According to SOGGA, a Bi dopant on a Sn site (BiSn) in Sn2GeTe4 [P-1, No. 2] (1 in 10) has an electronic density of states near the Fermi level (within about 0.4 eV) of 0.397 states/eV per atom. According to HSE12s, a neutral C interstitial in Pt3Ag [P-6m2] (36-atom cell) has an electronic density of states near the Fermi level (within about 0.4 eV) of 0.639 states/eV per atom. According to PBEsol, Ag5Te2S [C2/c, No. 15] has an electronic density of states near the Fermi level (within about 0.4 eV) of 0.369 states/eV per atom. At the PBEsol level, a neutral vacancy on the B sublattice (VB) in Ti3B2 [P4/mbm, No. 127] (30-atom cell) shows an electronic density of states near the Fermi level (within about 0.4 eV) of 1.011 states/eV per atom. According to HSE06, a neutral interstitial O atom (O_i) in ordered Zr0.25Ti0.75Au [P4mm, No. 99] (32-atom cell) has an electronic density of states near the Fermi level (within about 0.4 eV) of 0.394 states/eV per atom. According to SCAN, CaCuP [P6_3/mmc, No. 194] (remark: doubtful: the average over energy may be far from the value at the Fermi level itself, and can even change the other way) has an electronic density of states near the Fermi level (within about 0.4 eV) of 0.169 states/eV per atom. At the r2SCAN level, YbZn2As2 [P-3m1, No. 164] (remark: doubtful) shows an electronic density of states near the Fermi level (within about 0.4 eV) of 2.314 states/eV per atom. At the HSE06 level, a neutral Si vacancy in NbRh5Si [P4/mmm] (28-atom cell) shows an electronic density of states near the Fermi level (within about 0.4 eV) of 0.580 states/eV per atom. According to PBEsol, a neutral Ir antisite on the Mg site (IrMg) in MgFeIr2 [Fm-3m, No. 225] (32-atom cell) has an electronic density of states near the Fermi level (within about 0.4 eV) of 0.639 states/eV per atom, a spin polarisation of the electronic states near the Fermi level of 29.41 %, a total spin magnetic moment of the cell of 33.63 Bohr magnetons and a largest on-site spin moment of 3.214 Bohr magnetons. According to HSE12s, a neutral vacancy on the Se sublattice (VSe) (site 3 of 4) in TiZr2TaSe8 [C2/m, No. 12] (24-atom cell) has an electronic density of states near the Fermi level (within about 0.4 eV) of 0.144 states/eV per atom. According to HSE06, a Fe dopant on a Ni site (FeNi) (4-fold site) in Ca2RhNi3Sb4 [C222, No. 21] (1 in 9) has an electronic density of states near the Fermi level (within about 0.4 eV) of 0.388 states/eV per atom, a spin polarisation of the electronic states near the Fermi level of 3.27 %, a total spin magnetic moment of the cell of 3.05 Bohr magnetons and a largest on-site spin moment of 3.166 Bohr magnetons. According to PBEsol, a neutral Pt antisite on the Rh site (PtRh) in Sc2Rh4Pt2B [I4/mmm, No. 139] (36-atom cell) has an electronic density of states near the Fermi level (within about 0.4 eV) of 0.608 states/eV per atom. According to SOGGA11, a neutral Sn-on-Ti antisite in TiRh2Sn [I4/mmm] (32-atom cell) (remark: doubtful: the average over energy may be far from the value at the Fermi level itself, and can even change the other way) has an electronic density of states near the Fermi level (within about 0.4 eV) of 0.595 states/eV per atom. At the r2SCAN+SOC level, a Ga dopant on an In site (GaIn) (7-fold site) in Pt3In4 [R-3m, No. 166] (1 in 16) shows an electronic density of states near the Fermi level (within about 0.4 eV) of 0.391 states/eV per atom. According to HSE06, a Cr dopant on a Sn site (CrSn) in IrSn2 [Fm-3m, No. 225] (1 in 16) has an electronic density of states near the Fermi level (within about 0.4 eV) of 0.367 states/eV per atom, a spin polarisation of the electronic states near the Fermi level of 5.37 %, a total spin magnetic moment of the cell of 2.903 Bohr magnetons and a largest on-site spin moment of 3.742 Bohr magnetons. At the HISS+SOC level, Sr10Si10O [C2/m, No. 12] shows an electronic density of states near the Fermi level (within about 0.4 eV) of 0.218 states/eV per atom. At the TPSS level, BaHfP2 [C2/m] shows an electronic density of states near the Fermi level (within about 0.4 eV) of 0.198 states/eV per atom. At the r2SCAN+SOC level, a neutral interstitial C atom (C_i) in Ru5Rh [R32, No. 155] (24-atom cell) shows an electronic density of states near the Fermi level (within about 0.4 eV) of 0.855 states/eV per atom. At the HSE06 level, Ba2Pt6GaGe [R-3m, No. 166] shows an electronic density of states near the Fermi level (within about 0.4 eV) of 0.325 states/eV per atom. At the r2SCAN level, a neutral Ag vacancy in Au2Ag [Cmcm] (36-atom cell) shows an electronic density of states near the Fermi level (within about 0.4 eV) of 0.266 states/eV per atom. At the LDA level, a S dopant on a C site (SC) (site 2 of 2) in Zr5C3Sn2 [C2/m, No. 12] (1 in 9) shows an electronic density of states near the Fermi level (within about 0.4 eV) of 0.380 states/eV per atom. At the HSE06 level, a neutral Si-on-Sn antisite (site 5 of 6) in Sn6GeSi5 [Pm] (24-atom cell) shows an electronic density of states near the Fermi level (within about 0.4 eV) of 0.024 states/eV per atom. At the PBEsol level, Mg substituting for Ge in MnCo2Ge [Fm-3m] (1 in 8) shows an electronic density of states near the Fermi level (within about 0.4 eV) of 0.435 states/eV per atom, a spin polarisation of the electronic states near the Fermi level of 68.94 %, a total spin magnetic moment of the cell of 38.01 Bohr magnetons and a largest on-site spin moment of 2.935 Bohr magnetons. According to r2SCAN, a neutral vacancy on the Ir sublattice (VIr) in IrRh [Pmmn, No. 59] (32-atom cell) has an electronic density of states near the Fermi level (within about 0.4 eV) of 1.092 states/eV per atom. At the WC level, a neutral vacancy on the Ge sublattice (VGe) (site 11 of 11) in ordered Sn0.0625Ge0.6875Si0.25 [P1, No. 1] (32-atom cell) shows an electronic density of states near the Fermi level (within about 0.4 eV) of 0.188 states/eV per atom. According to vdW-DF3-opt2, ordered Ta0.5Nb0.5Ni2Cu [Pmm2, No. 25] has an electronic density of states near the Fermi level (within about 0.4 eV) of 0.613 states/eV per atom. At the r2SCAN level, a Sn dopant on an In site (SnIn) in La3RhAg2In3 [P31m, No. 157] (1 in 9) shows an electronic density of states near the Fermi level (within about 0.4 eV) of 0.799 states/eV per atom. According to PBEsol, Mo2Ru2CN [Pm, No. 6] (remark: doubtful: it relaxed to a cell whose proportions differ from the given one's by over 8%) has an electronic density of states near the Fermi level (within about 0.4 eV) of 0.615 states/eV per atom. According to EV93, Y4Bi2AsTe [P2/m, No. 10] has an electronic density of states near the Fermi level (within about 0.4 eV) of 0.318 states/eV per atom. At the HSE06 level, a Cl dopant on a P site (ClP) (6-fold site) in LaCo5P3 [Cmcm, No. 63] (1 in 12) shows an electronic density of states near the Fermi level (within about 0.4 eV) of 0.331 states/eV per atom. According to HSE06, Sn substituting for Zr (next to 2 N and 2 O) in Zr8N3O2 [C2/m] (1 in 16) has an electronic density of states near the Fermi level (within about 0.4 eV) of 0.329 states/eV per atom. At the r2SCAN level, a La dopant on a Ba site (LaBa) in BaSbAs [P2_1/m, No. 11] (1 in 8) shows an electronic density of states near the Fermi level (within about 0.4 eV) of 0.273 states/eV per atom.